Computed values

| compound | space group | theory | result |
|---|---|---|---|
| OsInGa2 | P21/c | HSE | calculated E_gap 1.0 eV |
| Ba3Sc2UO9 | P-3m1 | r²SCAN | crystallographic density Dx 6.54 g/cc; E_compound − E_competing phases -53 meV/atom; atomisation energy per atom 6.55 eV per atom |
| Rb3ZnP2H | Cm | HSE | calculated E_gap 1.9 eV |
| Fe2Co4AlAs | P4/mmm | r²SCAN | atomic volume 12 A^3/atom |
| CuGaSi2P4 | I-42m | HSE | calculated minimum direct band gap 1.25 eV |
| NbSe2Cl2 | P-1 | HSE | calculated minimum direct band gap 1.77 eV |
| La2O2(O2) | C2/m | r²SCAN | bulk modulus B 128 GPa |
| Be4Si2O7(OH)2·H2O | Imm2 | r²SCAN+rVV10 | crystallographic density Dx 2.56 g/cc; atomisation energy per atom 5.58 eV per atom |